Calculated properties

[scalar-relativistic Hartree-Fock] neutral Xe atom interacting with a neutral Ba atom in vacuum, lowest state identified, atoms colliding head-on, vs. initial relative kinetic energy (remark: not checked against measurements): distance of closest approach at 1000 eV = 0.760 Å, distance of closest approach at 3000 eV = 0.541 Å
[scalar-relativistic r²SCAN] neutral Ga atom interacting with a neutral Pd atom in vacuum, lowest state identified, atoms colliding head-on, vs. initial relative kinetic energy (remark: not checked against measurements): distance of closest approach at 1 eV = 1.741 Å, distance of closest approach at 3 eV = 1.671 Å, distance of closest approach at 10 eV = 1.525 Å, distance of closest approach at 30 eV = 1.335 Å, distance of closest approach at 100 eV = 1.094 Å, distance of closest approach at 300 eV = 0.856 Å